Calculated properties

ωB97X-D3(BJ) gives the product complex of the gas-phase silylation Sc(Me-amd)3 + SiH4 → Sc(Me-amd)2(SiH3) + HMe-amd (singlet; HMe-amd: N,N'-dimethylacetamidine, Me-amd: N,N'-dimethylacetamidinate) a hydrogen–nitrogen distance for the bond that the reaction forms of 1.01 Å and a MBO(H–N) for the bond formed during the reaction of 0.91.
HSE06 gives a Sc substitutional on Al (Sc_Al) in alpha-Al2O3 in #167 (charge +1, spin 1/2, about C1 symmetry) a total spin-up minus spin-down population of the Al atoms of -0.02 electrons, a total spin-up minus spin-down population of the O atoms of 1.02 electrons and a total spin-up minus spin-down population of the Sc atoms of 0.00 electrons.
HSE06 gives interstitial Mg in Aurivillius-phase SrBi2Ta2O9 in Cmc21 a closest magnesium–oxygen distance, charge state +2 of 1.90 Å and a closest magnesium–oxygen distance, charge state 0 of 1.90 Å.
RPBE gives NiGe in #62 (MnP-type structure, axes b < a < c, in shear on (101) along [010], other stresses relaxed) (remark: the same calculation in r2SCAN missed its lab check; the functionals may not fail in the same way) a theoretical strength in shear τth (first local maximum of the Cauchy stress) of 6.46 GPa.
harmonic transition-state theory on optB88-vdW//rev-vdW-DF2 predicts that the step ZrI4* + AlH3* → AlH3I* + ZrI3* on ZrAl3(110) (D0_23 structure, Al-terminated) (remark: the same calculation in rev-vdW-DF2 missed its lab check on barriers) has a lg(kf/s⁻¹) at 200 °C, site-normalised, unit coverages of 4.1, a lg(kf/s⁻¹) at 300 °C, site-normalised, unit coverages of 5.5, a lg(kf/s⁻¹) at 400 °C, site-normalised, unit coverages of 6.5 and a base-10 logarithm of the per-site reverse rate constant in s⁻¹ at 300 °C and unit coverages of 8.8.
PBEsol on HSE06 geometries predicts that a Sn–Co defect pair (Sn_Si–Co_i) in Si (charge +1, spin 1, about C2v symmetry, nucleus: Sn with 4 Si at 2.52 to 2.57 Å and 1 Co at 2.85 Å, part of the defect, 2.85 Å from the atom with the most spin) (remark: rough, as it's sensitive to the k-mesh; the isotropic part lacks core polarization) has a Fermi contact term of the ¹¹⁹Sn hyperfine interaction of -21.1 MHz and an anisotropic ¹¹⁹Sn hyperfine coupling constant b (A∥ = a + 2b) of 3.53 MHz.
r2SCAN gives an O atom (bonded to 3 Ga; 2.85 Å from the defect) at interstitial H (charge +1; as a hydroxyl; nearest metals Ga at 2.3 Å, Ga at 2.4 Å, In at 2.8 Å, Ga at 2.9 Å and In at 3.0 Å) in In-Ga-Zn oxide (amorphous, 1:2:1 metal atomic ratio) (remark: not checked against measurements; a learned potential made the glass; includes a lasting rearrangement of the glass; without the cell's charged background, about 0.2 eV higher per unit of positive charge; with the core hole its sign may differ) an initial-state O 1s core-level shift (CLS) from the mean O binding energy in the defect-free film of 0.14 eV and an initial-state contribution to the O 1s binding energy shift, referenced to the same atom with no defect present of 0.19 eV.
RPBE on rescaled r²SCAN geometries predicts that I migration by the interstitial mechanism in TiC in Fm-3m (at rest I takes a site of C and pushes that atom out) (remark: not checked against measurements; the small cell strains the interstitial, raising its energy; the small cell strains the saddle, raising its energy; a lower path may have been missed) has a migration energy for three-dimensional diffusion excluding zero-point energy of 4.95 eV and an energy barrier to diffusion in 3D with zero-point vibrational energy from r2SCAN of 4.94 eV.
r²SCAN with a full core hole gives an O atom (neighbours In at 2.12 Å (which has 6 O), In at 2.14 Å (5 O), In at 2.17 Å (6 O), In at 2.29 Å (6 O)) in amorphous In-Ga-Zn oxide (In:Ga:Zn = 4:1:1) (defect-free, quenched sample 5, 1 eV broadening, energy scale calibrated to ZnO's measured peak) (remark: such values missed their lab check; a learned potential made the glass) an O K-edge XANES onset energy at σ = 0.25 Mb of 531.79 eV, an absorption-weighted mean photon energy ⟨E⟩ at the O K edge from 528 to 548 eV of 538.24 eV, an oxygen K-edge absorption peak energy (1st of 3 peaks) of 533.7 eV, a position of the 2nd of 3 oxygen K-edge absorption peaks of 536.4 eV and an oxygen K-edge NEXAFS peak position (3rd peak out of 3) of 538.8 eV.
harmonic transition-state theory on RPBE//rev-vdW-DF2 predicts that the reaction WCp2* + O* → W(Cp)* + cyclo[CH(O)CHCHCHCH]* on W(110) (remark: an adsorbate's ring lies on the surface, and has nearly left its metal; the saddle is only one stage's, and another may be higher; DFT didn't follow the whole path) has a lg(kf/s⁻¹) at 200 °C, site-normalised, unit coverages of -12.3, a lg(kf/s⁻¹) at 300 °C, site-normalised, unit coverages of -7.9 and a lg(kf/s⁻¹) at 400 °C, site-normalised, unit coverages of -4.9.
r2SCAN gives a Nb–N defect pair (Nb_Hf–N_i) in baddeleyite-type HfO2 (charge +2, atom: Nb with 7 O at 2.03 to 2.19 Å and 1 N at 2.07 Å, part of the defect) a ground-state Bader charge of Nb of 2.72 e.
r²SCAN ΔSCF on r²SCAN+rVV10 geometries predicts that an O atom (in C8H10O2Ru; bonded to C; the lower in binding energy of 2 such) of the adsorbed product of the step Ru(dmbd)(CO)3 → Ru(dmbd)(CO)2* + CO* (dmbd = 2,3-dimethylbutadiene) on (2×2) phase of fcc-site O on Pt(111) at 1/4 ML coverage (coverage 0.94 per nm²) (remark: not checked against measurements; the program warned about the relaxation's electronic state; the product may have lower forms) has a ΔEB(O 1s) with Φ of the adsorbate-free surface added, referenced to the O site bonded to C in gaseous Ru(2,3-dimethylbutadiene)(CO)3 of -2.30 eV, an initial-state part of the O 1s shift (relative to O bonded to C in gaseous Ru(dmbd)(CO)3, after adding the adsorbate-free surface's work function) of 0.21 eV and a final-state (screening) part of the O 1s shift (relative to O bonded to C in gaseous Ru(dmbd)(CO)3, after adding the adsorbate-free surface's work function) of -2.51 eV.
PBEsol predicts that a single O adatom on Hf(0001) has a nearest-neighbour distance to Hf at the preferred adsorption site of 2.05 Å, a vertical adatom height in the most favourable adsorption site, referenced to the clean surface's outermost atom of 1.07 Å, an absolute Hirshfeld spin moment of the adatom at its most stable site of 0.00 μ_B and an E(hcp) − E(fcc) of 0.481 eV.
r2SCAN gives RuAl (CsCl-type) Σ7(321)[-111] STGB with Co substituted for Al (1.0 solute atoms per nm²) (remark: not checked against measurements) a segregation energy relative to the equivalent site in bulk RuAl (negative if bound), most stable site of -0.22 eV.
binary-encounter-Bethe (BEB) theory on Hartree-Fock orbitals with an ωB97M-V threshold gives gaseous TaCl4(NiPr2) (name: tetrachloro(diisopropylamido)tantalum) (remark: not checked against measurements) a peak value of the total electron ionisation cross-section Q_ion of 32.4 Å² and an energy of the electron-impact ionisation cross-section maximum of 76 eV.
optB88-vdW//rev-vdW-DF2 gives the reaction Ru(dmpd)2* → Ru(CH3C(CH2)CC(CH2)CH3)(dmpd)* + H* on Ru(10-11) (dmpd: 2,4-dimethylpentadienyl) (remark: this method puts whole depositions too far uphill; close to its periodic image, so may depend on the cell's size) a reaction energy with each species adsorbed separately of -3.28 eV.